Calculated properties

According to rev-vdW-DF2 with HSE06 band edges, a N atom occupying a Sb lattice site in Al2SbAs (No. 115) (chemically ordered alloy, elemental reservoirs (Δμi = 0 for all species)) (remark: not checked against measurements) has a formation energy ΔEf with the Fermi level at the center of the bandgap of -0.88 eV and a lowest-formation-energy charge state at midgap of 0.00 e.